crystal & symmetry & system & method & remark & result \\
\hline
(11-20) trigonal AlGaInAs3 surface & P3m1 & slab thickness = 8.3 Å & HSE06 & - & EA 3.7 eV \\
orthorhombic RuTiO4 & Cmmm & - & revPBE & - & computed energy band gap 0.0 eV \\
(001) orthorhombic NbTi2CN2 surface & Immm & slab thickness = 9.1 Å & PBEsol & - & mean NN distance 2.079 angstrom; film thickness measured between the outermost atomic centers 7.550 angstrom; smallest interatomic separation 2.020 angstrom \\
trigonal SnSiGe2 & P3m1 & neutral missing Sn atom (site 3 of 3), 36-atom supercell & r2SCAN & doubtful & total magnetic moment per cell 0.462 Bohr magnetons; largest local spin magnetic moment μ_spin 0.054 Bohr magnetons \\
YAgTe2 & P-421m & (100) surface, 6.9 Å film & PBEsol & - & γ_surf 0.4 J/m2 \\
tetragonal PbAu8Ge3 & P-4m2 & - & PBEsol & - & near-Fermi-level density of states (DOS, window half-width ≈ 0.4 eV) 0.397 states/eV per atom; highest zone-center phonon frequency of the computed cell 216.4 cm^-1 \\
α-quartz GeO2 & P3221 & neutral Li interstitial, 27-atom cell & PBEsol & - & largest host-atom relaxation distance 0.181 angstrom \\
(100) monoclinic TiZr4C5 surface & C2/m & slab thickness = 4.7 Å & r2SCAN & - & electron work function 3.8 eV \\
ScGaAl6N8 & F-43m & - & PBEsol & - & mass per unit volume 3.651 g/cc; mean NN distance 1.912 angstrom; lattice parameter a 8.909 angstrom; mean separation ⟨d⟩ between gallium and its 4 closest neighbors 1.971 angstrom; mean separation ⟨d⟩ between scandium and its 4 closest neighbors 2.029 angstrom \\
TiCdBr5Cl & - & free-standing 2D crystal & AM05 & - & enthalpy of formation -1.2 eV per atom \\
monoclinic Ir2TiHfSi4 & Pm & - & r2SCAN & - & lattice parameter a 4.681 angstrom; unit cell dimension b 3.878 angstrom; unit-cell parameter c 6.483 angstrom \\
SrCaTi2O6 & - & (100) film, about 8 Å thick, with Se for the outermost O & PBE & - & computed direct band gap 0.941 eV \\
tetragonal ZnSrNF & P4/nmm & substitutional La on the Sr site, 25% La substitution & TPSS & doubtful & total magnetic moment per cell 0.162 Bohr magnetons; largest local spin magnetic moment μ_spin 0.043 Bohr magnetons \\
orthorhombic InSc5N6 & Cmmm & substitutional C on the N site (site 1 of 4), 1 out of 12 & B3LYP & - & computed maximum gap around the Fermi energy 0.559 eV; computed energy of the lowest unoccupied state relative to the highest occupied state 0.000 eV \\
monoclinic AlGaSiO5 & Pc & - & PBE+D3(BJ) & doubtful: it includes the strain energy of another functional's geometry & enthalpy of formation -2.6 eV per atom \\
CoNiGeSi & P21 & (001) surface, 4.6 Å film & PBE & - & γ_surf 1.1 J/m2 \\
(110) orthorhombic GeSi3 surface & Pmma & 4.1-Å-thick slab passivated with hydrogen & r2SCAN & - & computed energy band gap 2.9 eV \\
(11-20) trigonal PtSeTe surface & P3m1 & slab thickness = 5.9 Å & PBEsol & - & near-Fermi-level density of states (DOS, window half-width ≈ 0.2 eV) 0.346 states/eV per atom \\
(101) tetragonal FeZr2 surface & I4/mcm & slab thickness = 8.3 Å & LDA & - & near-Fermi-level density of states (DOS, window half-width ≈ 0.2 eV) 1.267 states/eV per atom \\
hexagonal SnCoTh & P-62m & - & LDA & - & near-Fermi-level density of states (DOS, window half-width ≈ 0.4 eV) 0.562 states/eV per atom \\
α-AlF3 & R-3c & neutral missing Al atom, 32-atom supercell, F-rich conditions & r2SCAN+rVV10 & doubtful: it includes the strain energy of another functional's geometry & formation enthalpy 4.2 eV \\
monoclinic GeSiO4 & Pc & - & PET-OMAD-S (machine-learned potential) & - & V/N 15 Å3/atom \\
rhombohedral NbTaLi2O6 & R3 & - & PBEsol & - & computed energy band gap 4.1 eV \\
HfCoNiSi2 & I-4m2 & - & vdW-DF-cx & - & computed energy band gap 0.0 eV \\